Calculated properties

Task: estimate the HISS result for V_O with added H near the a-Al$_2$O$_3$/a-InGa$_3$Zn$_2$O$_8$ interface (depth in a-InGa$_3$Zn$_2$O$_8$ = 1.1 Å, relative to interface 1) (remark: one site in one model; a metastable level in HSE06; the glass itself may hold the carrier; the passivant doesn't stay bonded at the defect; includes a wider rearrangement of the stack; the same calculation in HSE06 missed its lab check).
Answer: (+2/+1) charge transition level above the a-InGa$_3$Zn$_2$O$_8$ VBM 3.04 eV